Relaxed structures from a DFT study of a Si vacancy near the interface of Al2O3 on Si(001)

They can include metastable forms and reference structures, such as a clean host or a free molecule. Learned potentials proposed many of the starting structures, and made any amorphous part.

A periodic cell (Al54H4O93Si103, charge -2), relaxed in r2SCAN:
254
Lattice="10.8885 0 0 0 10.8885 0 0.0498 0.3116 31.9149" pbc="T T T"
O 1.394 4.165 0.107
O 3.989 7.05 0.152
Si 5.976 10.383 0.518
Si 8.335 2.552 0.56
Si 0.2 5.245 0.574
Si 5.072 5.878 0.559
Si 10.671 0.427 0.692
Si 7.703 8.709 0.682
Si 2.519 3.121 0.755
Si 3.004 8.209 0.781
Si 6.843 1.29 1.868
Si 9.522 4.119 1.925
Si 1.35 6.902 1.869
Si 6.769 6.919 1.89
Si 9.476 9.657 1.9
Si 1.392 1.491 2.024
Si 4.082 4.281 2.012
Si 4.292 9.629 2.054
Si 5.483 2.777 3.202
Si 8.164 5.534 3.227
Si 10.885 8.262 3.226
Si 2.808 0.092 3.299
Si 8.182 0.08 3.386
Si 10.855 2.801 3.383
Si 2.684 5.59 3.364
Si 5.517 8.21 3.437
Si 6.819 4.148 4.61
Si 9.527 6.898 4.63
Si 1.387 9.603 4.619
Si 9.536 1.43 4.747
Si 4.127 1.473 4.669
Si 1.361 4.177 4.712
Si 4.078 6.888 4.737
Si 6.871 9.578 4.774
Si 8.155 2.812 6.046
Si 5.454 5.484 6.029
Si 10.887 5.547 6.044
Si 0.04 10.935 6.043
Si 5.46 0.078 6.061
Si 2.741 2.803 6.059
Si 8.229 8.213 6.108
Si 2.718 8.261 6.053
Si 1.39 1.4 7.425
Si 6.824 1.433 7.43
Si 4.108 4.148 7.432
Si 9.53 4.167 7.402
Si 6.807 6.846 7.422
Si 1.381 6.887 7.432
Si 4.083 9.596 7.429
Si 9.608 9.581 7.457
Si 5.437 2.761 8.795
Si 10.882 2.774 8.753
Si 2.757 5.528 8.799
Si 8.178 5.502 8.788
Si 0.082 8.242 8.85
Si 5.448 8.222 8.794
Si 2.743 10.936 8.825
Si 8.181 10.922 8.781
Si 9.532 1.401 10.148
Si 1.36 4.137 10.104
Si 6.827 4.114 10.134
Si 9.531 6.899 10.139
Si 4.146 1.349 10.179
Si 4.118 6.869 10.23
Si 6.755 9.634 10.167
Si 1.462 9.554 10.286
Si 2.721 2.74 11.426
Si 8.091 2.687 11.515
Si 5.517 5.472 11.529
Si 10.862 5.488 11.455
Si 8.146 8.26 11.487
Si 10.893 10.924 11.531
Si 5.243 10.714 11.623
Si 2.79 8.147 11.729
Si 9.506 4.108 12.728
Si 6.681 1.279 12.833
Si 1.426 1.363 12.846
Si 4.063 4.101 12.767
Si 1.336 6.723 12.901
Si 6.925 6.829 12.908
Si 9.476 9.597 12.901
Si 3.515 8.571 14.019
Si 10.867 2.826 14.064
Si 5.361 2.727 14.158
Si 8.29 5.424 14.248
Si 2.986 5.56 14.213
Si 10.833 8.204 14.208
Si 2.784 10.81 14.184
Si 8.11 10.983 14.306
Si 5.675 7.963 14.56
Si 1.479 4.116 15.303
Si 9.346 1.734 15.508
Si 6.64 4.216 15.475
Si 1.116 9.817 15.504
Si 4.01 1.367 15.604
Si 9.588 6.845 15.711
Si 6.822 9.627 15.809
Si 5.597 6.223 16.155
Si 2.57 8.288 16.369
Si 0.216 0.729 16.578
Si 2.088 2.246 16.598
Si 0.599 5.755 16.663
O 1.75 6.933 16.842
Si 7.784 2.818 17.012
Si 5.558 0.382 17.108
H 4.488 6.068 17.136
Si 8.039 8.054 17.089
O 6.853 6.78 17.356
O 6.894 1.409 17.516
O 3.646 8.628 17.537
H 10.815 0.414 18.003
O 0.555 5.109 18.181
O 2.236 2.384 18.266
O 8.165 3.442 18.429
O 8.541 8.639 18.515
O 5.178 0.332 18.75
Al 6.409 6.242 19.068
Al 1.181 3.663 19.24
O 1.595 10.07 19.23
Al 1.667 0.898 19.303
Al 3.783 8.31 19.266
Al 7.002 0.914 19.402
O 2.619 4.734 19.542
O 5.475 7.65 19.453
O 8.772 0.663 19.617
O 5.59 4.783 19.566
O 0.403 2.103 19.742
O 7.973 5.749 19.721
Al 1.222 6.097 19.684
O 2.288 7.534 19.842
Al 8.654 9.697 19.97
Al 7.502 3.913 20.087
O 10.745 7.254 20.081
O 6.565 2.33 20.298
Al 0.917 8.827 20.295
O 6.894 10.19 20.341
Al 4.084 4.549 20.448
Al 4.481 11.022 20.439
O 2.965 1.045 20.511
O 0.397 4.716 20.549
Al 9.829 1.686 20.617
Al 9.109 6.765 20.612
O 4.31 9.321 20.664
O 10.24 9.713 20.766
Al 6.082 8.558 20.984
O 9.043 3.235 21.082
O 8.133 8.22 21.114
O 4.226 3.141 21.515
O 6.126 6.802 21.779
O 3.479 5.574 21.91
O 5.195 0.778 21.954
Al 2.972 1.949 22.024
Al 5.876 2.546 22.023
O 6.908 4.145 21.978
Al 10.416 4.588 22.045
O 10.568 1.005 22.09
O 9.074 5.798 22.131
O 1.428 9.23 22.07
O 1.657 3.154 22.322
Al 10.71 10.08 22.497
Al 4.691 6.553 22.693
O 6.26 9.205 22.758
O 7.38 1.747 22.87
Al 8.348 3.211 22.876
Al 2.224 4.731 22.863
Al 8.227 8.524 22.907
Al 6.696 10.987 22.912
O 0.754 5.687 22.978
Al 7.21 5.694 22.983
O 10.023 8.359 23.16
O 2.207 0.952 23.264
O 10.121 3.317 23.324
O 4 8.015 23.283
O 8.397 10.296 23.297
Al 0.537 2.016 23.358
Al 2.444 8.8 23.398
O 5.255 2.772 23.929
O 5.502 5.628 23.936
Al 0.039 7.038 23.911
O 7.706 7.198 23.958
O 7.97 4.425 24.217
Al 5.009 9.224 24.262
O 10.903 10.711 24.275
O 2.988 4.242 24.38
O 5.736 10.882 24.504
O 1.484 7.863 24.562
Al 4.756 4.272 24.651
O 3.173 9.798 24.727
Al 9.248 10.486 24.854
Al 2.022 0.458 25.004
Al 5.022 1.462 25.055
O 1.007 2.152 25.183
O 10.281 6.171 25.313
Al 8.876 5.098 25.532
O 3.383 1.605 25.632
Al 7.426 7.713 25.635
O 5.737 8.338 25.645
O 8.606 9.063 25.718
Al 2.325 3.19 25.773
O 8.604 0.628 26.183
Al 2.019 8.491 26.174
O 4.51 4.378 26.443
O 7.747 6.127 26.433
O 5.858 2.03 26.532
O 1.442 10.262 26.474
O 1.858 4.913 26.571
O 3.485 7.469 26.744
O 9.861 4.244 26.776
Al 0.282 5.767 26.881
Al 3.414 5.733 27.029
Al 7.355 1.388 27.131
O 0.806 7.544 27.156
Al 5.207 8.141 27.41
Al 8.249 9.779 27.365
O 2.769 2.899 27.695
Al 4.737 2.897 27.655
O 7.266 8.314 27.682
Al 0.431 10.87 27.791
Al 9.675 2.996 27.969
O 9.946 9.746 27.99
O 7.96 2.664 28.146
Al 7.63 6.609 28.163
O 7.057 10.917 28.196
O 10.634 1.544 28.327
O 5.67 6.567 28.259
O 4.696 9.446 28.384
Al 10.662 8.147 28.474
O 9.442 6.917 28.554
O 0.502 5.246 28.655
O 4.455 1.382 28.778
Al 1.911 4.219 28.771
O 3.329 5.3 28.809
Al 2.723 1.577 28.94
O 5.616 3.803 28.934
O 1.828 10.97 28.973
Al 5.468 10.775 29.125
O 7.965 5.238 29.288
Al 5.007 5.42 29.408
Al 7.298 3.644 29.521
Al 9.82 5.423 29.622
O 9.893 3.524 29.668
O 1.649 2.743 29.845
O 0.611 8.604 29.859
Al 10.865 2.106 30.18
Al 1.425 9.958 30.406
O 5.698 10.89 30.854
O 0.406 0.453 31.04
O 5.495 5.552 31.039
O 7.527 3.153 31.148
O 10.301 5.982 31.189
H 8.161 8.631 31.21
H 3.35 2.782 31.578
O 2.586 9.587 31.578
O 9.768 1.978 31.888

A periodic cell (Al54H4O93Si103, charge -1, net moment 1 μB), relaxed in r2SCAN:
254
Lattice="10.8885 0 0 0 10.8885 0 0.0498 0.3116 31.9149" pbc="T T T"
O 1.366 4.166 0.119
O 3.959 7.058 0.163
Si 5.948 10.391 0.524
Si 8.315 2.56 0.567
Si 0.175 5.252 0.58
Si 5.044 5.889 0.565
Si 10.647 0.435 0.696
Si 7.671 8.715 0.691
Si 2.491 3.126 0.77
Si 2.975 8.218 0.79
Si 6.811 1.303 1.869
Si 9.492 4.131 1.932
Si 1.315 6.913 1.873
Si 6.734 6.931 1.902
Si 9.443 9.668 1.904
Si 1.359 1.501 2.037
Si 4.05 4.295 2.02
Si 4.26 9.641 2.064
Si 5.447 2.787 3.204
Si 8.129 5.542 3.234
Si 10.847 8.271 3.228
Si 2.77 0.1 3.309
Si 8.145 0.091 3.387
Si 10.819 2.812 3.392
Si 2.646 5.602 3.366
Si 5.481 8.221 3.448
Si 6.777 4.161 4.614
Si 9.486 6.912 4.636
Si 1.338 9.615 4.626
Si 4.09 1.484 4.672
Si 1.323 4.191 4.717
Si 4.029 6.904 4.739
Si 9.492 1.444 4.75
Si 6.835 9.594 4.781
Si 8.109 2.822 6.049
Si 5.4 5.496 6.025
Si 10.848 5.564 6.044
Si 5.421 0.093 6.067
Si 2.7 2.809 6.059
Si 8.186 8.226 6.118
Si 2.673 8.281 6.056
Si 10.87 10.944 6.051
Si 1.342 1.405 7.42
Si 6.781 1.444 7.442
Si 4.063 4.156 7.432
Si 9.485 4.183 7.391
Si 1.336 6.912 7.432
Si 6.737 6.869 7.413
Si 4.035 9.618 7.434
Si 9.549 9.6 7.484
Si 10.831 2.778 8.734
Si 5.399 2.777 8.803
Si 2.713 5.546 8.782
Si 8.108 5.519 8.75
Si 5.385 8.244 8.807
Si 2.69 10.948 8.833
Si 8.108 10.932 8.822
Si 0.047 8.267 8.864
Si 6.797 4.129 10.13
Si 1.302 4.162 10.059
Si 9.426 6.938 10.081
Si 4.063 1.398 10.181
Si 9.499 1.41 10.151
Si 4.064 6.877 10.229
Si 6.654 9.646 10.226
Si 1.431 9.578 10.322
Si 10.718 5.472 11.333
Si 2.653 2.799 11.418
Si 8.059 2.697 11.509
Si 5.51 5.515 11.51
Si 8.101 8.291 11.498
Si 10.875 10.971 11.556
Si 5.157 10.832 11.698
Si 2.741 8.122 11.773
Si 4.078 4.12 12.721
Si 9.479 4.104 12.719
Si 1.124 6.74 12.738
Si 6.661 1.343 12.883
Si 1.428 1.41 12.871
Si 6.934 6.826 12.914
Si 9.439 9.635 12.9
Si 3.016 10.829 13.9
Si 2.734 5.533 13.959
Si 10.852 2.855 14.073
Si 5.359 2.809 14.194
Si 8.315 5.437 14.242
Si 3.491 7.807 14.162
Si 10.815 8.231 14.175
Si 8.078 10.99 14.328
Si 5.732 7.888 14.632
Si 1.323 9.819 15.267
Si 1.45 4.143 15.35
Si 4.042 1.358 15.54
Si 9.387 1.694 15.531
Si 6.728 4.203 15.51
Si 9.593 6.874 15.707
Si 6.795 9.621 15.851
Si 5.783 6.202 16.28
Si 0.333 0.659 16.436
Si 2.572 8.282 16.398
Si 2.134 2.231 16.562
Si 0.574 5.785 16.707
O 1.689 6.987 16.914
Si 7.848 2.777 17.041
Si 5.557 0.403 17.122
H 4.541 6.04 17.085
Si 8.07 8.071 17.123
O 6.918 1.395 17.527
O 6.922 6.772 17.467
O 3.658 8.63 17.543
H 0.1 0.234 17.848
O 2.252 2.35 18.227
O 0.539 5.102 18.199
O 8.215 3.426 18.446
O 8.61 8.666 18.515
O 5.165 0.354 18.752
Al 1.182 3.645 19.234
Al 6.432 6.263 19.224
O 1.641 10.043 19.231
Al 1.683 0.877 19.291
Al 3.785 8.331 19.281
Al 7.022 0.906 19.422
O 5.486 7.692 19.449
O 2.625 4.708 19.525
O 8.792 0.656 19.62
O 5.584 4.795 19.582
O 0.402 2.078 19.684
Al 1.244 6.079 19.715
O 8.014 5.728 19.771
O 2.314 7.516 19.859
Al 8.684 9.695 19.984
Al 7.559 3.893 20.113
O 10.776 7.24 20.109
O 6.587 2.334 20.3
Al 0.944 8.815 20.314
O 6.912 10.177 20.32
Al 4.473 11.044 20.447
O 2.955 1.06 20.517
Al 4.082 4.536 20.453
Al 9.856 1.676 20.614
O 0.415 4.691 20.562
Al 9.152 6.75 20.661
O 4.312 9.344 20.673
O 10.272 9.71 20.765
Al 6.079 8.589 20.99
O 9.076 3.22 21.099
O 8.164 8.214 21.118
O 4.232 3.132 21.523
O 6.135 6.797 21.736
O 5.222 0.778 21.946
O 3.483 5.568 21.904
Al 2.962 1.958 22.037
Al 5.891 2.548 22.032
O 6.936 4.142 21.982
O 10.613 1.001 22.068
Al 10.453 4.558 22.077
O 1.45 9.232 22.079
O 9.111 5.78 22.168
O 1.651 3.153 22.343
Al 10.73 10.082 22.5
Al 4.705 6.551 22.674
O 6.271 9.207 22.754
O 7.394 1.744 22.875
Al 8.366 3.202 22.898
Al 2.242 4.725 22.88
Al 8.245 8.526 22.912
Al 6.708 10.989 22.921
O 0.776 5.682 22.992
Al 7.231 5.683 22.998
O 10.042 8.363 23.163
O 2.232 0.949 23.282
O 4.018 8.011 23.277
O 8.408 10.298 23.287
Al 0.539 1.976 23.397
O 10.131 3.289 23.355
Al 2.465 8.8 23.408
O 5.279 2.778 23.93
O 5.519 5.626 23.914
Al 0.054 7.038 23.92
O 7.709 7.199 23.952
O 7.979 4.419 24.231
Al 5.02 9.225 24.268
O 10.891 10.758 24.262
O 3.013 4.238 24.386
O 5.754 10.884 24.506
O 1.496 7.872 24.57
Al 4.778 4.277 24.657
O 3.203 9.8 24.728
Al 9.246 10.501 24.851
Al 2.079 0.469 25.029
Al 5.055 1.471 25.062
O 1.04 2.143 25.209
O 10.29 6.176 25.32
Al 8.888 5.098 25.542
O 3.421 1.615 25.65
Al 7.436 7.716 25.637
O 5.747 8.334 25.644
O 8.611 9.071 25.707
Al 2.346 3.201 25.789
O 8.608 0.633 26.186
Al 2.029 8.489 26.187
O 4.522 4.384 26.447
O 7.753 6.128 26.431
O 5.881 2.043 26.539
O 1.461 10.267 26.469
O 1.868 4.923 26.567
O 3.496 7.472 26.747
O 9.873 4.249 26.784
Al 0.292 5.771 26.89
Al 3.422 5.737 27.035
Al 7.368 1.392 27.145
O 0.818 7.548 27.166
Al 5.216 8.144 27.41
Al 8.257 9.784 27.361
O 2.776 2.908 27.704
Al 4.748 2.9 27.659
O 7.277 8.317 27.674
Al 0.44 10.879 27.782
Al 9.685 3.003 27.977
O 9.957 9.751 27.979
O 7.972 2.669 28.157
Al 7.637 6.612 28.163
O 7.067 10.918 28.205
O 10.643 1.551 28.329
O 5.68 6.572 28.264
O 4.704 9.45 28.381
O 9.451 6.917 28.547
Al 10.666 8.152 28.477
O 0.512 5.248 28.664
O 4.461 1.384 28.776
Al 1.922 4.223 28.788
O 3.336 5.308 28.815
Al 2.73 1.579 28.944
O 5.62 3.809 28.94
O 1.827 10.974 28.977
Al 5.472 10.777 29.126
O 7.97 5.244 29.291
Al 5.013 5.428 29.412
Al 7.302 3.65 29.524
Al 9.823 5.427 29.623
O 9.899 3.529 29.678
O 1.658 2.744 29.855
O 0.598 8.609 29.873
Al 10.871 2.111 30.181
Al 1.411 9.967 30.411
O 5.678 10.893 30.86
O 0.391 0.463 31.048
O 5.48 5.566 31.05
O 7.514 3.163 31.154
O 10.282 5.992 31.195
H 8.128 8.631 31.222
H 3.329 2.78 31.605
O 2.564 9.604 31.593
O 9.747 1.986 31.902

A periodic cell (Al54H4O93Si103, charge -4), relaxed in r2SCAN:
254
Lattice="10.8885 0 0 0 10.8885 0 0.0498 0.3116 31.9149" pbc="T T T"
O 4.025 7.1 0.091
Si 0.222 5.306 0.538
Si 5.994 10.454 0.519
Si 8.359 2.571 0.571
Si 5.091 5.937 0.569
Si 10.657 0.462 0.732
Si 2.536 3.222 0.717
Si 3.034 8.26 0.725
Si 7.715 8.799 0.671
Si 1.358 6.98 1.824
Si 6.849 1.364 1.861
Si 9.542 4.17 1.881
Si 6.784 7.001 1.874
Si 9.478 9.735 1.905
Si 1.397 1.582 1.967
Si 4.073 4.363 2.014
Si 4.283 9.707 2.014
Si 2.805 0.191 3.242
Si 5.465 2.846 3.179
Si 8.186 5.606 3.181
Si 10.88 8.323 3.189
Si 10.867 2.873 3.335
Si 2.672 5.681 3.342
Si 8.167 0.143 3.369
Si 5.507 8.298 3.409
Si 6.816 4.237 4.576
Si 9.522 6.98 4.615
Si 1.365 9.705 4.577
Si 9.519 1.524 4.712
Si 4.101 1.565 4.653
Si 1.337 4.273 4.695
Si 4.063 6.986 4.719
Si 6.832 9.682 4.769
Si 10.891 0.145 6.019
Si 2.722 2.899 6.028
Si 8.145 2.904 6.026
Si 5.446 5.579 5.999
Si 10.866 5.647 6.031
Si 2.698 8.374 6.019
Si 5.425 0.187 6.052
Si 8.2 8.307 6.064
Si 1.363 1.517 7.379
Si 6.781 1.554 7.415
Si 4.076 4.253 7.392
Si 9.521 4.263 7.38
Si 1.342 7.018 7.392
Si 6.796 6.957 7.385
Si 4.052 9.718 7.405
Si 9.517 9.715 7.419
Si 10.873 2.874 8.732
Si 2.72 5.643 8.745
Si 8.164 5.615 8.75
Si 2.702 0.171 8.786
Si 8.115 0.178 8.803
Si 5.402 2.895 8.787
Si 5.429 8.338 8.759
Si 10.895 8.388 8.776
Si 9.527 1.527 10.142
Si 1.371 4.236 10.08
Si 6.802 4.258 10.114
Si 9.511 7.024 10.089
Si 4.042 1.524 10.169
Si 4.08 6.995 10.153
Si 1.345 9.731 10.195
Si 6.705 9.718 10.213
Si 10.878 5.624 11.376
Si 2.649 2.853 11.504
Si 8.126 2.876 11.472
Si 5.495 5.644 11.489
Si 2.739 8.374 11.532
Si 8.167 8.37 11.494
Si 10.902 0.247 11.568
Si 5.282 0.157 11.65
Si 4.171 4.16 12.737
Si 9.426 4.39 12.724
Si 1.35 6.931 12.756
Si 6.814 1.492 12.885
Si 6.813 7.06 12.893
Si 9.534 9.713 12.883
Si 1.344 1.571 13.009
Si 3.778 9.785 13.172
Si 10.754 3.06 14.037
Si 2.835 5.557 13.984
Si 5.508 2.874 14.238
Si 0.093 8.35 14.166
Si 5.446 8.476 14.204
Si 8.176 0.166 14.318
Si 8.241 5.697 14.253
Si 1.955 9.659 14.903
Si 1.457 4.234 15.308
Si 4.256 6.844 15.327
Si 4.215 1.333 15.442
Si 9.668 1.592 15.537
Si 6.98 4.154 15.559
Si 9.654 7.021 15.668
Si 6.783 9.698 15.77
Si 0.933 0.634 15.881
Si 2.379 2.364 16.395
Si 2.778 8.128 16.524
Si 5.825 5.811 16.684
Si 0.574 5.866 16.698
Si 8.012 8.107 17.036
Si 5.657 0.52 17.061
Si 8.131 2.668 17.066
O 1.576 7.123 17.116
H 0.81 0.176 17.373
O 6.913 6.892 17.358
O 7.081 1.385 17.569
H 5.038 5.307 17.824
O 3.573 8.774 17.781
O 2.167 2.38 18.088
O 0.49 5.101 18.17
O 8.539 8.731 18.441
O 8.414 3.321 18.513
O 5.257 0.411 18.742
Al 1.602 0.828 19.065
Al 1.088 3.607 19.117
O 1.465 10.016 19.313
Al 7.041 0.879 19.397
Al 3.708 8.281 19.415
O 8.802 0.583 19.632
O 0.354 2.03 19.582
O 2.513 4.638 19.582
O 5.406 7.603 19.625
Al 1.164 6.024 19.712
O 5.433 4.672 19.87
O 7.93 5.59 19.865
Al 8.657 9.626 19.945
Al 6.265 6.143 20.007
O 2.254 7.453 20
Al 7.687 3.753 20.125
O 10.702 7.185 20.111
O 6.624 2.292 20.326
Al 4.423 0.234 20.351
O 2.87 1.072 20.394
Al 0.854 8.756 20.35
O 6.93 10.164 20.369
O 0.278 4.644 20.523
Al 9.883 1.594 20.583
Al 3.905 4.4 20.563
Al 9.13 6.613 20.692
O 4.269 9.424 20.663
O 10.166 9.589 20.84
Al 5.995 8.729 20.951
O 8.085 8.076 21.097
O 9.111 3.114 21.18
O 4.116 3.008 21.629
O 6.129 6.571 21.785
O 5.216 0.727 21.889
O 10.646 0.925 22.018
Al 2.766 1.873 21.973
Al 5.855 2.489 22.044
O 3.415 5.472 21.998
O 6.952 4.03 22.069
Al 10.451 4.388 22.097
O 1.387 9.189 22.122
O 9.105 5.671 22.23
O 1.499 3.099 22.351
Al 10.662 10.03 22.509
Al 4.668 6.439 22.734
O 6.183 9.118 22.729
O 7.368 1.644 22.911
Al 8.228 8.417 22.876
Al 6.656 10.911 22.861
Al 8.333 3.094 22.974
Al 2.181 4.613 22.954
O 0.729 5.576 23.038
Al 7.234 5.556 23.081
O 10.008 8.291 23.202
O 8.331 10.188 23.242
O 2.184 0.888 23.312
O 3.984 7.929 23.259
Al 2.434 8.735 23.407
Al 0.429 1.798 23.5
O 10.074 3.151 23.459
Al 10.913 6.958 23.932
O 5.309 2.723 23.97
O 5.488 5.557 23.992
O 7.658 7.134 23.953
O 10.729 10.826 24.232
O 7.958 4.334 24.314
Al 4.987 9.163 24.257
O 2.995 4.091 24.405
O 5.728 10.818 24.48
O 1.474 7.811 24.575
Al 4.749 4.19 24.701
O 3.206 9.744 24.708
Al 9.113 10.48 24.82
Al 2.163 0.443 25.075
Al 5.085 1.415 25.085
O 1.055 2.047 25.286
O 10.254 6.148 25.352
Al 8.877 5.051 25.591
Al 7.398 7.667 25.638
O 5.708 8.277 25.638
O 3.456 1.565 25.707
O 8.539 9.043 25.693
Al 2.314 3.167 25.86
O 8.533 0.607 26.167
Al 2.001 8.43 26.194
O 7.72 6.087 26.441
O 1.439 10.215 26.424
O 4.479 4.333 26.481
O 1.851 4.934 26.486
O 5.872 2.013 26.569
O 9.884 4.214 26.805
O 3.47 7.428 26.765
Al 0.292 5.734 26.909
Al 3.374 5.689 27.072
Al 7.353 1.373 27.183
O 0.799 7.518 27.174
Al 5.186 8.102 27.415
Al 8.218 9.751 27.357
Al 4.714 2.861 27.687
O 7.25 8.279 27.673
O 2.716 2.912 27.753
Al 0.417 10.846 27.755
O 9.93 9.713 27.929
Al 9.685 2.969 27.993
O 7.965 2.658 28.166
Al 7.615 6.579 28.17
O 7.051 10.886 28.217
O 10.605 1.501 28.325
O 5.652 6.537 28.267
O 4.694 9.436 28.353
O 9.443 6.87 28.504
Al 10.637 8.128 28.473
O 0.543 5.234 28.672
O 4.416 1.352 28.767
O 3.316 5.278 28.857
O 1.799 10.929 28.933
Al 2.684 1.539 28.96
O 5.6 3.782 28.952
Al 1.905 4.197 28.994
Al 5.445 10.753 29.141
O 7.96 5.222 29.288
Al 5.003 5.405 29.446
Al 7.284 3.634 29.541
Al 9.821 5.405 29.622
O 9.927 3.527 29.654
O 1.626 2.664 29.912
O 0.553 8.607 29.86
Al 10.819 2.063 30.226
Al 1.381 9.955 30.415
O 5.685 10.928 30.846
O 0.385 0.432 31.044
O 7.547 3.143 31.14
O 5.521 5.565 31.055
O 10.298 6.028 31.152
H 8.172 8.705 31.197
O 2.658 9.584 31.448
H 3.409 2.944 31.529
O 9.78 2.007 31.811
O 1.49 4.58 31.888
